Computed values

Mo4CuGa (space group I422) (on the lattice of Ta4CuGa) was studied in r2SCAN, where its average nearest-neighbor distance equals 2.440 Å and its mean distance d_avg of the 15 nearest atoms from the Mo site equals 3.042 Å. Nb2Pd3 (space group Immm) (+3% uniaxial strain along [010], other dimensions held) was studied in r2SCAN, where its average nearest-neighbor distance equals 2.768 Å, its shortest center-to-vertex distance in the Nb coordination polyhedron equals 2.762 Å and its distance from Nb to its farthest first-shell neighbor equals 3.013 Å. Within HSE06, K2NiF4-type Ba2SnO4 (+4.5% shear strain between [001] and [100]) is found to have an average nearest-neighbor distance of 2.230 Å, a shortest center-to-vertex distance in the O coordination polyhedron of 2.057 Å and a distance from O to its farthest first-shell neighbor of 2.077 Å. MoNi2Cu (space group P4/mmm) (on the lattice of MoPt2Cu) was studied in PBEsol, where its average nearest-neighbor distance equals 2.684 Å and its mean distance d_avg of the 12 nearest atoms from the Ni site equals 2.710 Å. Within HSE06, β-Bi2Ti4O11 (+1% uniaxial strain along [010], other dimensions held) is found to have an average nearest-neighbor distance of 1.938 Å, a shortest center-to-vertex distance in the Ti coordination polyhedron of 1.783 Å and a distance from Ti to its farthest first-shell neighbor of 2.269 Å. SnSi2 (space group C2/m) (on the lattice of GeSi2) was studied in r2SCAN, where its average nearest-neighbor distance equals 2.311 Å and its mean distance d_avg of the 4 nearest atoms from the Sn site equals 2.514 Å. Within r2SCAN, Hg4Zn2S3Se3 (space group P3m1) (-2.25% biaxial strain in the (0001) plane, other dimensions held) is found to have an average nearest-neighbor distance of 2.463 Å, a shortest center-to-vertex distance in the S coordination polyhedron of 2.295 Å and a distance from S to its farthest first-shell neighbor of 2.533 Å. Within r2SCAN, rock-salt TaC (+2.25% shear strain between [001] and [110]) is found to have an average nearest-neighbor distance of 2.231 Å, a shortest center-to-vertex distance in the C coordination polyhedron of 2.231 Å and a distance from C to its farthest first-shell neighbor of 2.231 Å.